Computed values

## unsupported 6-cation-layer (001) slab cleaved from ferroelectric o-HfO$_2$ (Pca21), polar axis ∥ c, HCl coverage of 1 per 26 Å² cell on each face, face signs from as-cut P
one-shot HSE06 on r2SCAN+rVV10 orbitals and geometries results
remark: not checked against measurements; the film left that phase as it relaxed, and what it became depends on the search
surface excess energy per unit area relative to the parent crystal and gaseous HCl at 0 K, averaged over both sides: 0.271 J/m^2
energy with respect to the bulk monoclinic (P21/c) phase and isolated HCl at 0 K: 145.8 meV per cation